Crystal & Symmetry & Case & Theory & Volume [Å^3/atom] \\
\hline
orthorhombic SnGeSi$_{6}$ & Pmm2, #25 & at 4 GPa & HSE06 & 21.1 \\